Task: estimate the DFT-r2SCAN result for Zr3Ti2Ag (space group P4/mmm).
Answer: E_form -0.01 eV/atom

Q: What does DFT-PBEsol give for Zn2Ag2LaSr3 (space group #8)?
A: The E_form is -0.20 eV/atom.